We ran G₀W₀@r2SCAN on InGa2N3 [Cmc21] (start: r²SCAN) and found that its lowest direct Eg^QP (G0W0 from r2SCAN) is 2.28 eV and its minimum direct gap minus fundamental gap from G0W0 on top of r2SCAN is 0.00 eV. When monoclinic Ca8Fe3N8 [No. 12] is calculated with r2SCAN meta-GGA, the cell volume per atom is 15.8 Å3/atom.